Simulation summary

CaMnF6 (Fm-3m), (001) surface, 8.1 Å film / PET-OMat-S (machine-learned potential) / specific surface energy: 0.25 J/m2
HgF2 (Fm-3m), (110) surface, 9.8 Å film / DFT (PBEsol) / specific surface energy: 0.43 J/m2
YGaN2 (P3m1, No. 156), (11-20) surface, thickness t = 3.5 Å / TM / specific surface energy: 1.03 J/m2
WMo2AlN4 (P3m1, No. 156), (11-20) surface, thickness t = 7.4 Å / r2SCAN meta-GGA / specific surface energy: 1.37 J/m2
GaBNP (P3m1), (11-20) surface, 4.8 Å film / DFT (PBEsol) / specific surface energy: 1.24 J/m2
Sc2SnN (P63/mmc), (10-10) surface, 14.1 Å film / HSE06 hybrid DFT (remark: doubtful: it includes the strain energy of another functional's geometry) / specific surface energy: 1.86 J/m2
V2Pd3 (I4/mmm), (110) surface, 5.7 Å film / r2SCAN+D3(BJ)-ATM (remark: doubtful: it includes the strain energy of another functional's geometry) / specific surface energy: 2.41 J/m2
CaCu2Si (P63/mmc, No. 194), (10-10) surface, thickness t = 3.5 Å / WC (remark: doubtful: it includes the strain energy of another functional's geometry) / specific surface energy: 1.65 J/m2
ZnSnAsSb (Cc), (010) surface, 12.9 Å film / DFT (PBEsol) / specific surface energy: 0.57 J/m2
UFe2Si2 (I4/mmm, No. 139), (100) surface, thickness t = 3.9 Å / r2SCAN meta-GGA (remark: doubtful) / specific surface energy: 1.91 J/m2
Na3Ba3AsSb2 (P-62m), (10-10) surface, 7.2 Å film / BEEF-vdW (remark: doubtful: it includes the strain energy of another functional's geometry) / specific surface energy: 0.60 J/m2
Y3PtIn5 (P-62m), (10-10) surface, 12.8 Å film / r2SCAN meta-GGA / specific surface energy: 1.04 J/m2
Ti2CoGa (P4/mmm), (110) surface, 9.8 Å film / AM05 (remark: doubtful: it includes the strain energy of another functional's geometry) / specific surface energy: 1.94 J/m2
KScRu2O6 (Imm2, No. 44), (100) surface, thickness t = 8.4 Å / HSE06 hybrid DFT (remark: doubtful: it includes the strain energy of another functional's geometry) / specific surface energy: 1.02 J/m2
Mg3Ga (P-6m2, No. 187), (11-20) surface, thickness t = 7.9 Å / DFT-LDA (remark: doubtful: it includes the strain energy of another functional's geometry) / specific surface energy: 0.74 J/m2
monoclinic V6C5 (C2/m, No. 12), (110) surface, thickness t = 4.2 Å / DFT (PBEsol) / specific surface energy: 3.33 J/m2
Pt2ZnGa2 (P4/mbm, No. 127), (100) surface, thickness t = 3.5 Å / HISS (remark: doubtful: it includes the strain energy of another functional's geometry) / specific surface energy: 1.59 J/m2
LaYSc2O6 (Pmn21), (010) surface, 11.5 Å film / MACE-MPA-0 (machine-learned potential) / specific surface energy: 1.09 J/m2
Na4GaI5 (C2/m, No. 12), (100) surface, thickness t = 13.1 Å / HISS (remark: doubtful: it includes the strain energy of another functional's geometry) / specific surface energy: 0.27 J/m2
NbVSi (Pnma, No. 62), (001) surface, thickness t = 15.7 Å / PET-OMat-S (machine-learned potential) / specific surface energy: 2.66 J/m2
LaZnAl (C2/m, No. 12), (110) surface, thickness t = 3.9 Å / r2SCAN meta-GGA / specific surface energy: 1.27 J/m2
AuSnBi2 (Pmmn, No. 59), (100) surface, thickness t = 5.9 Å / r2SCAN+SOC (remark: doubtful: it includes the strain energy of another functional's geometry) / specific surface energy: 0.43 J/m2
K2NbCl6 (potassium hexachloroniobate(IV)) (P-3m1, No. 164), (0001) surface, thickness t = 11.3 Å / HISS+SOC (remark: doubtful: it includes the strain energy of another functional's geometry) / specific surface energy: 0.03 J/m2
BaAs3 (P21/c, No. 14), (100) surface, thickness t = 12.9 Å / SevenNet-0 (machine-learned potential) / specific surface energy: 0.22 J/m2
Pb3SSe2 (P21/m, No. 11), (010) surface, thickness t = 6.4 Å / WC (remark: doubtful: it includes the strain energy of another functional's geometry) / specific surface energy: 0.54 J/m2
LaRhSi2 (Cmcm, No. 63), (001) surface, thickness t = 4.2 Å / PET-OMat-S (machine-learned potential) / specific surface energy: 1.19 J/m2
Ba2Rh (P-3m1, No. 164), (11-20) surface, thickness t = 4.4 Å / HSE06 hybrid DFT (remark: doubtful: it includes the strain energy of another functional's geometry) / specific surface energy: 0.27 J/m2
RuPt2Al4 (R-3m, No. 166), (0001) surface, thickness t = 13.7 Å / r2SCAN meta-GGA / specific surface energy: 1.65 J/m2
CaRh2GeP (I4mm, No. 107), (100) surface, thickness t = 10.1 Å / DFT (PBEsol) / specific surface energy: 1.49 J/m2
La2RhGa (P21/m, No. 11), (010) surface, thickness t = 7.8 Å / SG4 (remark: doubtful: it includes the strain energy of another functional's geometry) / specific surface energy: 1.02 J/m2
TaCu2Al (P4mm, No. 99), (110) surface, thickness t = 6.0 Å / r2SCAN+SOC / specific surface energy: 2.11 J/m2
TaNbWMo3 (P21/m, No. 11), (001) surface, thickness t = 8.5 Å / HSE06 hybrid DFT (remark: doubtful: it includes the strain energy of another functional's geometry) / specific surface energy: 3.67 J/m2